First-principles data

Q: What does HISS give for the (110) Al1 Fe2 surface (I4/mmm) (10.1 Å film) (remark: doubtful: it includes the strain energy of another functional's geometry)?
A: The γ_surf is 1.75 J/m^2.

Q: What does TASK give for Br substituting for Te (site 2 of 3) in Mg2Cd3Se2Te3 (Cm) (1 in 9)?
A: The calculated width of the largest electronic gap close to EF is 2.439 eV and the calculated HOMO-LUMO gap is 0.000 eV.